DFT results

[PET-OMat-S (machine-learned potential)] B2 AlRu (Pm-3m), (110) surface, 10.5 Å film: surface energy σ = 2.1 J/m2
[SevenNet-l3i5 (machine-learned potential)] (110) Fe2CoPd surface (P4/mmm), film 5.8 angstroms in thickness: surface energy σ = 2.7 J/m2
[PBE] (11-20) 15R-ZnS surface, film 3.8 angstroms in thickness: surface energy σ = 0.3 J/m2
[SevenNet-l3i5 (machine-learned potential)] (100) PtNiSi2 surface (Pmn21), film 5.3 angstroms in thickness: surface energy σ = 1.5 J/m2
[r²SCAN] (100) CsCNS surface (Pnma), film 12.3 angstroms in thickness: surface energy σ = 0.1 J/m2
[r2SCAN+D3(BJ)] (001) alpha-PbO2-type GeO2 surface, film 9.7 angstroms in thickness (remark: doubtful: it includes the strain energy of another functional's geometry): surface energy σ = 1.6 J/m2
[PET-OMAD-S (machine-learned potential)] ZnTe (F-43m), (110) surface, 19.3 Å film: surface energy σ = 0.3 J/m2; vs measured: surface energy = 0.56 J/m² ((110) face, fracture energy, fracture experiments)
[PBE] (10-10) wurtzite CdS surface, film 14.6 angstroms in thickness: surface energy σ = 0.3 J/m2
[PBE] (11-20) LiNiO6I surface (P312), film 7.5 angstroms in thickness: surface energy σ = 1.2 J/m2
[PBE] (110) B2 CoFe surface (Pm-3m), film 4.0 angstroms in thickness (remark: doubtful: it includes the strain energy of another functional's geometry): surface energy σ = 2.2 J/m2
[PBE] Ga2AlAs2Sb (Cm), (010) surface, 8.4 Å film: surface energy σ = 0.5 J/m2
[rev-vdW-DF2] (010) ordered PtGe0.5Si0.5 surface (Pmc21), film 6.0 angstroms in thickness: surface energy σ = 1.9 J/m2
[SevenNet-0 (machine-learned potential)] FeSb2 (Pnnm), (010) surface, 9.6 Å film: surface energy σ = 0.9 J/m2
[MACE-MPA-0 (machine-learned potential)] (101) ScMo2Ga4 surface (I4/mmm), film 12.3 angstroms in thickness: surface energy σ = 1.4 J/m2
[PBEsol] (10-11) Ca2N surface (R-3m), film 9.1 angstroms in thickness: surface energy σ = 0.7 J/m2
[PBEsol] (010) TiIrSi2 surface (P21/m), film 8.0 angstroms in thickness: surface energy σ = 1.6 J/m2
[PET-OMAD-S+D3(BJ) (machine-learned potential)] (11-20) ordered Ga0.8Al0.2Sb surface (R3m), film 4.3 angstroms in thickness: surface energy σ = 0.7 J/m2
[PET-MAD-S 1.6 (machine-learned potential)] (11-20) Pb3Sn2S4Se surface (R3m), film 4.2 angstroms in thickness: surface energy σ = 0.2 J/m2
[revPBE+D3(BJ)] (100) CaC2-type LuC2 surface (I4/mmm), film 3.5 angstroms in thickness (remark: doubtful: it includes the strain energy of another functional's geometry): surface energy σ = 1.5 J/m2
[MACE-MPA-0 (machine-learned potential)] (100) Ni2InSb surface (Pmn21), film 3.8 angstroms in thickness: surface energy σ = 0.7 J/m2
[PBE] (110) rock-salt ZrN surface, film 9.6 angstroms in thickness (remark: doubtful: it includes the strain energy of another functional's geometry): surface energy σ = 2.5 J/m2
[PBE+rVV10L] bcc Fe (Im-3m), (111) surface, 5.6 Å film (remark: doubtful: it includes the strain energy of another functional's geometry): surface energy σ = 3.2 J/m2; vs measured: Fe (α (bcc), Im-3m): mean surface energy = 2.2 J/m²
[r2SCAN+rVV10] (010) Ni5CuAl6 surface (Cmmm), film 6.1 angstroms in thickness (remark: doubtful: it includes the strain energy of another functional's geometry): surface energy σ = 2.0 J/m2
[r²SCAN] (10-10) EuIn2Bi2 surface (P-3m1), film 13.9 angstroms in thickness (remark: doubtful: it includes the strain energy of another functional's geometry): surface energy σ = 0.5 J/m2
[PET-OMAD-S (machine-learned potential)] (100) ordered In0.6Ga0.4P0.6As0.4 surface (Imm2), film 4.1 angstroms in thickness: surface energy σ = 0.6 J/m2
[PBE] LiRhAl2 (Fm-3m), (110) surface, 6.4 Å film (remark: doubtful: it includes the strain energy of another functional's geometry): surface energy σ = 1.3 J/m2
[rigid-ion Morse (force field)] (11-20) MgNiO2 surface (R-3m), film 7.5 angstroms in thickness: surface energy σ = 2.0 J/m2
[PBEsol] (001) eta-AuSn4 surface (Ccce), film 9.8 angstroms in thickness: surface energy σ = 0.6 J/m2
[PBE] L10 NiZn (P4/mmm), (110) surface, 9.6 Å film: surface energy σ = 1.6 J/m2
[LDA] Al2PAs (R3m), (11-20) surface, 13.8 Å film (remark: doubtful: it includes the strain energy of another functional's geometry): surface energy σ = 1.0 J/m2
[PET-OMat-S (machine-learned potential)] (001) Mo3Ge2Si4 surface (C2/m), film 18.6 angstroms in thickness: surface energy σ = 1.7 J/m2
[PBE] (001) rock-salt AlN surface, film 8.1 angstroms in thickness: surface energy σ = 1.3 J/m2